DFT results

Within DFT-r2SCAN, a neutral missing oxygen atom in double perovskite Sr2GdRuO6 (under oxygen-rich conditions) is found to have a formation energy E_f of 4.1 eV.
A neutral S vacancy in LiBiS2 [R-3m] (S-rich) was studied in r²SCAN+rVV10, where its formation energy E_f equals 2.1 eV.
A neutral missing zinc atom in wurtzite-derived orthorhombic ZnSnN2 [Pna21] (under zinc-rich conditions) was studied in DFT-r2SCAN, where its formation energy E_f equals 5.3 eV.
Within r²SCAN+U, a neutral missing oxygen atom in LiVSi2O6 [C2/c] (under oxygen-rich conditions) is found to have a formation energy E_f of 6.0 eV.
A neutral missing selenium atom in Cu2MnSiSe4 [Pmn21] (under selenium-rich conditions) was studied in r²SCAN+rVV10, where its formation energy E_f equals 2.8 eV.
Within DFT-r2SCAN, a neutral missing copper atom in Cu2CdIn2Se5 [Cm] (under copper-rich conditions) is found to have a formation energy E_f of 0.3 eV.
A neutral missing oxygen atom in SrCaMnO4 [I4mm] (under oxygen-rich conditions) was studied in DFT-r2SCAN, where its formation energy E_f equals 2.8 eV.
A neutral missing nitrogen atom in MgIn2N2 [P63/mmc] (under nitrogen-rich conditions) was studied in DFT-r2SCAN, where its formation energy E_f equals 0.9 eV.
A neutral S vacancy in GeSb2S4 [R-3m] (S-rich) was studied in HSE06+D3, where its formation energy E_f equals 1.3 eV.
Within DFT-r2SCAN, a neutral missing oxygen atom in Mg4Nb2O9 [P-3c1] (under oxygen-rich conditions) is found to have a formation energy E_f of 6.1 eV.
Within DFT-r2SCAN, a neutral missing molybdenum atom in Mo5Ge3 [I4/mcm] (under molybdenum-rich conditions) is found to have a formation energy E_f of 0.6 eV.
A neutral missing chlorine atom in CoZr6Cl15 [Im-3m] (under chlorine-rich conditions) was studied in r²SCAN+rVV10, where its formation energy E_f equals 4.1 eV.